Simulation summary

an O vacancy near the amorphous-Al2O3/bixbyite-In2O3(001) interface (a-Al2O3 side, 5.1 Å from interface 2, site with 3 Al nearest neighbors) was studied in TASK (remark: one site in one model; shallow levels aren't counted; a nearby site is lower; a lower state of another sort isn't counted; the defect moves or rebonds away from this site; a lower structure may be missing), where its stable charge across the gap of bixbyite In2O3 equals 2 e.